Simulation summary

Ag1 Cl1 Ra1 S1 [P4/nmm] by r2SCAN → calculated min. direct gap 1.790 eV
Ag2 Al1 Ga1 Se6 Zn2 [P1], -3% uniaxial strain along [010] by LDA → calculated min. direct gap 0.245 eV
SrLaAgSe3 [C2/m] by optB88-vdW → calculated min. direct gap 0.963 eV
Hg4 Mg1 Se8 Zn3 [P3m1] by GAM (remark: doubtful: the gap is so narrow that the bands may be crossed or inverted) → calculated min. direct gap 0.138 eV
Ag1 Cd1 Na1 S1 Se1 [P3m1], +3% uniaxial strain along [1-100] by HSE06 → calculated min. direct gap 0.643 eV
Ba1 S3 Ti1 [P4mm] by HSE06 → calculated min. direct gap 1.274 eV; vs experimental value: Ba1 S3 Ti1 (hexagonal, P63cm): band gap = 0.3 eV (approximate value)
Cd3 S1 Te4 Zn2 [Cm], at 2 GPa by HSE06 → calculated min. direct gap 1.712 eV, harmonic average of the effective mass of holes over crystal directions 0.264 m_0
ordered MoS1.5Te0.5, freestanding sheet by r2SCAN → calculated min. direct gap 1.559 eV
RbAuC2 [P4/mmm] by rSCAN → calculated min. direct gap 2.442 eV
In4 Mg1 S1 Sb4 [R3m] by r2SCAN → calculated min. direct gap 0.217 eV
C1 S2 [Pa-3], -1.6% biaxial strain in the (001) plane by LDA → calculated min. direct gap 3.300 eV
Cs2 H1 I1 [P4/mbm], +1% biaxial strain in the (001) plane, other dimensions held by HSE06@PBE → calculated min. direct gap 3.927 eV